With PBEsol on HSE06 geometries, we obtain for the complex formed by a Si substitutional on Zr and a Ge substitutional on Zr (Si_Zr–Ge_Zr) in monoclinic zirconium dioxide (charge +1, spin 1/2, about C1 symmetry, nucleus: Zr with 7 O at 2.04 to 2.29 Å, 2.19 Å from the atom with the most spin) (remark: the isotropic part lacks core polarization) an anisotropic component (A∥ − A_iso)/2 of the ⁹¹Zr hyperfine tensor of -1.02 MHz.